Computed values

Task: estimate the rev-vdW-DF2 result for the band of the bend of SiH bonded to two Si (mixed with the bend of H bonded to two Si; the lower in wavenumber of 2 such; one mode per cell) at the reacting site after the step Cl* + H* → HCl(g) (with both atoms from the first of two neighbouring top atoms that aren't dimerised (SiH-Cl and SiH-H); each site atom also has an outer H) on otherwise H-covered Si(001)-2×1 (2.4 nm² cell) (remark: the product may have lower forms).
Answer: harmonic wavenumber 450 cm-1